DFT results

We ran r2SCAN on oxygen interstitial in a-InGaZnO$_4$ (charge 0, as a peroxide ion, with O bonded to Ga at 1.95 Å, In at 2.29 Å, and O bonded to Ga at 1.90 Å, Zn at 1.97 Å) (remark: a learned potential made the glass) and found that its d_O–O is 1.473 Å, its largest harmonic vibrational wavenumber with only the defect atoms free to move is 864 1/cm and its average partial charge of that oxygen from Bader analysis is -0.71 e.